Calculated properties

WC gives Cd6SeTe5 (P-4m2) a cell volume per atom of 33.3 Å3/atom. LC-ωPBE predicts that GaBNAs (P-6m2) (-1% biaxial strain in the (0001) plane) has a calculated E_gap of 4.15 eV.